Computed values

Formula  Space group  System  Theory  Result  measured
NaBaGeTaO6  No. 216  (211)-oriented surface  r2SCAN meta-GGA  surface energy σ 1.08 J/m²  -
LiCr3N4  No. 194  NSP calculation  r2SCAN meta-GGA  crystallographic density Dx 5.72 g/cm^3; atomization energy per atom 4.47 eV atom⁻¹; D(EF) 0.406 per eV per atom  -
YGaMoO6  P21  -  r2SCAN meta-GGA  crystallographic density Dx 4.84 g/cm^3; atomization energy per atom 5.90 eV atom⁻¹  -
Th3AuAsSe  No. 44  -  r2SCAN+rVV10  bulk modulus B0 101 GPa  -
Mn3Ni2Be20Al5  Cmc21  -  r2SCAN meta-GGA  formation energy -0.25 eV atom⁻¹  -
Ag4PtSe3  No. 12  -  r2SCAN+rVV10  net magnetization 0.00 μB per atom  -
TiVO4(NO3)  Pmmn  -  r2SCAN+rVV10  crystallographic density Dx 2.68 g/cm^3; formation energy with respect to competing phases 9 meV/atom; atomization energy per atom 5.43 eV atom⁻¹  -
2H-TaS2  -  -  r2SCAN+rVV10  crystallographic density Dx 6.96 g/cm^3; D(EF) 0.565 per eV per atom  density = 6.86 g/cm³ (hexagonal)